Simulation summary

We ran PBE on a slab cut parallel to the (100) plane of ScIn3Te4 (about 8 Å thick, with Se for the outermost Te) and found that its electron affinity is 4.55 eV.
When V_Hf^0 (site 2 of 2) in ordered Hf0.75Zr0.25O2 (#25) (24-atom cell) is calculated with PBE, the total magnetic moment per cell is 4 μB and the maximum atom-resolved spin moment is 0.644 μB.